{"compound": "CaTe2", "space_group": "Pa-3", "method": "DFT (PBEsol)", "cell volume per atom [Å^3/atom]": 35}
{"compound": "orthorhombic MnP(001) surface", "system": "thickness t = 8.8 Å", "method": "DFT (r2SCAN)", "remark": "doubtful", "electron work function [eV]": 5.1}
{"compound": "InGa₂Al₂As₅", "space_group": "Cm, No. 8", "system": "V_As⁰ (next to 1 Al and 3 In), 30 atoms/cell", "method": "DFT (PBEsol)", "average outward displacement of the defect's nearest neighbors [Å]": -0.377, "maximum atomic displacement in the host lattice [Å]": 0.599}
{"compound": "Y2BNBr2", "system": "P substituting for N in a sheet, 1 in 4", "method": "DFT (PBE)", "substitution energy [eV]": 0.9}
{"compound": "HfZrSn₂S₈", "space_group": "Pm, No. 6", "system": "2D slab, 2 layers thick", "method": "r²SCAN+D3(BJ)-ATM", "electron affinity (EA) [eV]": 5.3}
{"compound": "beta-RuP4", "space_group": "P-1", "system": "(001) surface, 18.5 Å film", "method": "DFT (PBE)", "electron affinity (EA) [eV]": 4.7}
{"compound": "CaCoNiAs2", "space_group": "I-4m2", "system": "(100) surface, 6.0 Å film", "method": "DFT (PBEsol)", "density of states within about 0.2 eV of the Fermi energy [states/eV per atom]": 0.691}
{"compound": "Ru₂Pt(010) surface", "space_group": "Immm, No. 71", "system": "thickness t = 7.6 Å", "method": "LDA+SOC", "remark": "doubtful: it includes the strain energy of another functional's geometry", "specific surface energy [J/m^2]": 3.4}
{"compound": "FeRu", "space_group": "P4/mmm, No. 123", "method": "DFT (PBEsol)", "cell volume per atom [Å^3/atom]": 12}
{"compound": "InAlPAs", "space_group": "P3m1, No. 156", "system": "Si_As, 1 of 9 replaced", "method": "PET-OMat-S (machine-learned potential)", "substitution energy [eV]": 1.4}
{"compound": "SnSi₅N₈", "space_group": "Pm, No. 6", "method": "PBEsol+D3(BJ)", "theoretical widest gap in the density of states around EF [eV]": 3.216, "theoretical gap between the highest occupied and lowest unoccupied levels [eV]": 3.216}
{"compound": "CSi3", "space_group": "P3m1", "system": "neutral C interstitial, 36-atom cell, Si-rich", "method": "DFT (r2SCAN)", "energy of formation [eV]": 0.1}
{"compound": "VSnS4", "space_group": "P2/m", "system": "sheet, 1 layer", "method": "PBE+D3(BJ)", "ΔEf [eV/atom]": -0.6}
{"compound": "Li3Al2GaO6", "space_group": "P31m", "system": "(10-10) surface, 13.9 Å film", "method": "PW91", "electron affinity (EA) [eV]": 4.2}
{"compound": "Mn₂SSe", "space_group": "C2/m, No. 12", "system": "Br_Se, biaxially strained by +3.6% in the (112̄0) plane ({110} in cubic notation), substituted fraction 1/9", "method": "vdW-DF-cx", "remark": "not the ground state", "density of states within about 0.4 eV of the Fermi energy [states/eV per atom]": 0.597, "spin polarization around the Fermi energy [%]": -19.32, "total magnetization of the cell [Bohr magnetons]": 80.07, "largest on-site spin moment [Bohr magnetons]": 4.151}
{"compound": "ScSbSe₂Te", "space_group": "R3m, No. 160", "system": "Se_Te⁰ (next to 3 Sb), 30-atom host supercell, chemical potentials taken from the elemental phases", "method": "optB88-vdW", "remark": "doubtful: it includes the strain energy of another functional's geometry", "energy of formation [eV]": -0.4}
{"compound": "AlBN₂", "system": "C_N (next to 2 B) in a sheet, 1 of 16 replaced", "method": "hybrid DFT (HSE06)", "electron affinity (EA) [eV]": 3.5}
{"compound": "NaAlI₄", "space_group": "Pnma, No. 62", "method": "DFT (r2SCAN)", "ΔEf [eV/atom]": -1.2}
{"compound": "wurtzite SiGe(112̄0) surface", "space_group": "P6₃mc, No. 186", "system": "H-passivated thin film, t = 5.9 Å", "method": "DFT-LDA", "ionization energy [eV]": 5.2}
{"compound": "Pb", "system": "(0001)-oriented film, approximately 12 Å thick", "method": "revPBE", "electron work function [eV]": 3.4}
{"compound": "MgZn₃", "space_group": "P6₃/mmc, No. 194", "method": "DFT (PBE)", "density of states within about 0.4 eV of the Fermi energy [states/eV per atom]": 0.269}
{"compound": "CdGePAs", "space_group": "R3m", "system": "(11-20) surface, 10.2 Å film", "method": "DFT (PBEsol)", "specific surface energy [J/m^2]": 0.3}
{"compound": "rh-In₂O₃", "system": "Mo_In, 1 of 16 replaced", "method": "DFT (r2SCAN)", "substitution energy [eV]": 0.7}
{"compound": "MnS", "space_group": "R3̄m, No. 166", "system": "V_S⁰, 28 atoms/cell", "method": "DFT (PBEsol)", "total magnetization of the cell [Bohr magnetons]": 0.000, "largest on-site spin moment [Bohr magnetons]": 4.053}